wurtzite SiGe (space group P63mc), +1% uniaxial strain along [1-100] by DFT-r2SCAN => V/N 21.4 A^3/atom